GGA-PBEsol gives the band of the O-H stretch of hydrogen-bonded OH bonded to Si (one mode per cell) at the reacting site after the step O-H* + Hf(NEt2)4 → O-Hf(NEt2)3* + HNEt2 on α-cristobalite SiO2(101) surface with 4.9 single silanol groups per nm² (slab model with a cell area of 1.6 nm²) (remark: such values missed their lab check in r2SCAN+rVV10; the product may have lower forms) a harmonic normal-mode frequency of 2027 1/cm.